| formula | symmetry | system | method | remark | result |
|---|---|---|---|---|---|
| amino-functionalized (001) facet of monoclinic-phase HfO<sub>2</sub>, carrying 3.8 NH<sub>2</sub> bridges and 3.8 OH bridges per nm² | - | O atom (bonded to O, and to Hf of the surface; accepting an H bond from N) of intact adsorbed O3, surface coverage 0.95 nm⁻² | PBEsol ΔSCF on r2SCAN+rVV10 geometries | not checked against measurements; the surface is metastable, as it has a lower form; at best metastable, as a reacted form is lower; a bond of the surface opens | chemical shift ΔE<sub>b</sub> of the oxygen 1s binding energy relative to oxygen bonded to oxygen in O<sub>3</sub> vapour -5.87 eV |
| AlN | - | Hf atom occupying an Al lattice site adjacent to a Hf atom occupying an Al lattice site (HfAl–HfAl), charge -1, spin 1/2, about Cs symmetry, nucleus: Al with 4 N at 1.86 to 1.90 Å, 3.14 Å from the atom with the most spin, mean of 2 alike | hybrid DFT (HSE06) | the isotropic part lacks core polarization | isotropic component of the aluminum-27 hyperfine interaction 10.7 MHz; axial part b of the aluminum-27 hyperfine interaction (A∥ = A<sub>iso</sub> + 2b) 0.17 MHz |
| Si<sub>0.5</sub>Ge<sub>0.5</sub>(100) passivated with OH on the Si end and H on the Ge end of every dimer, switching sides from one dimer to the next in the row | - | C atom (in C5H2F6O2; bonded to 3 F and C; one of 2 alike) of reacted hexafluoroacetylacetone (enol) (inserted into a surface Ge-Si bond), surface coverage 0.82 nm⁻² | r2SCAN ΔSCF on r2SCAN+rVV10 geometries | not checked against measurements; one random arrangement of the alloy; other products may be lower; less sure, as electrons probably drifted into a level that the hole pulls down | C 1s binding energy shift referenced to gas-phase 1,1,1,5,5,5-hexafluoro-2,4-pentanedione (C bonded to 3 F and C), mean over 2 such atoms -2.29 eV; final-state (screening) part of the C 1s shift (relative to C bonded to 3 F and C in gaseous Hhfac, a mean over 2 such atoms) -1.27 eV |
| HfSiO4 | I41/amd | La on Hf's site, charge +1, spin 1, about C1 symmetry, nucleus: Si with 4 O at 1.60 to 1.65 Å, 1.65 Å from the atom with the most spin, mean of 2 alike | hybrid DFT (HSE06) | the defect's images may have set the spin's place; the isotropic part lacks core polarization | ²⁹Si A-tensor principal component of least magnitude 11.6 MHz; median-magnitude eigenvalue of A(²⁹Si) 12.8 MHz; ²⁹Si A-tensor eigenvalue of greatest magnitude 13.2 MHz |
| (0001)-oriented α-Al<sub>2</sub>O<sub>3</sub> with its surface hydroxylated to 15.3 bridging OH per nm² | - | surface O atom (bonded to H and 2 Al, and to Al of the adsorbate; level with the adsorbate-free surface's top heavy atom; one of 2 alike) beside the adsorbed product of the step O-H* + AlMe2(OiPr) → O-AlMe(OiPr)* + CH4, surface coverage 0.73 nm⁻² | r2SCAN+rVV10 | the product may have lower forms | bond length d(O-H) 0.96 Å; shortest O-Al bond distance 1.89 Å; maximum bond distance r<sub>max</sub>(O–Al) 2.01 Å; substrate–adsorbate bond distance d(O–Al) 2.11 Å |
| B<sub>2</sub>Zr | P6/mmm | Rh diffusing interstitially | DFT (r2SCAN) | - | Q<sub>B</sub>(Rh, TS) from Bader charge analysis -0.72 e; μ(Rh) at the transition state 0 μB; relaxation volume at the saddle point 24.7 Å³; nearest rhodium-boron distance at the transition state 2.06 Å; nearest rhodium-zirconium distance at the transition state 2.11 Å |
| hydrogen interstitial defect in a-In-La-O, In/La = 5/1 | - | E<sub>F</sub> − E<sub>CBM</sub> = 0, Δμ = 0 with respect to ½H<sub>2</sub> | HISS | a learned potential made the glass; not checked against measurements; some of its traps are shallow in r2SCAN, and may ionise in a larger cell | standard deviation of the formation energy over sites, charge state -1 0.40 eV |
| neutral Cl loss channel in DEA to gaseous ScCl<sub>3</sub>(PH<sub>3</sub>) leaving ScCl<sub>2</sub>(PH<sub>3</sub>)⁻ as a loosely bound complex | - | - | PBE0-D3(BJ)//ωB97X-D3(BJ) | not checked against measurements; another form is lower in this method | minimum energy thermochemically required for the reaction at 0 K 4.52 eV |
| quartz-type GeO<sub>2</sub> | - | Zr interstitial defect (Zr<sub>i</sub>), most stable configuration on the diffusion path | hybrid DFT (HSE06) | not checked against measurements | defect relaxation volume in charge state +2 at E<sub>F</sub> = E<sub>VBM</sub> 20.5 Å³; V<sub>rel</sub> (q = +2, E<sub>F</sub> = CBM) 38.4 Å³ |
| amorphous In2O3 | - | O atom (neighbours In at 2.06 Å (which has 4 O), In at 2.09 Å (5 O), In at 2.10 Å (6 O); 2.94 Å from the defect) at an O vacancy with one H 2.6 Å away (charge -1; as H on metal; the missing O was bonded to 4 In; the metals nearest to the vacant site are In at 1.8 Å, In at 2.1 Å, In at 2.3 Å, In at 3.0 Å and In at 3.9 Å) | HSE06 on r2SCAN geometries | such values missed their lab check; a learned potential made the glass; it may ionize in a larger cell; metals trap two of the electrons, and in HSE06 such forms are almost never as stable as charge +1; the sign means little, as η is near 1 | C_Q(¹⁷O) 4.79 MHz; quadrupolar asymmetry parameter η<sub>Q</sub> 0.94 |
| one S atom on free-standing graphene with a six-atom hole (one ring) whose 6 rim atoms are replaced by O | - | - | RPBE-D3(0) on r2SCAN+rVV10 geometries | barely checked against measurements | energy of the deepest site relative to adsorption on the pristine sheet -1.10 eV |
| Si3H8 adsorbed on Si-terminated Mo3Si(110) precovered with 14.8 F per nm² | - | 1.35 nm² cell | RPBE//rev-vdW-DF2 | the same calculation in rev-vdW-DF2 missed its lab check on clean surfaces; the surface itself rearranges; the layer rearranges into a lower form than its reference; it may split as it lands; may include a further rebuilding of the surface | chemisorption or physisorption energy (negative if bound) 0.28 eV |